DFT results

| formula | space group | theory | energy relative to the C2/m order with 42% unlike pairs [meV/atom] |
|---|---|---|---|
| SnPb3S4 | #65 | PET-MAD-S 1.6 (machine-learned potential) | 0.599 |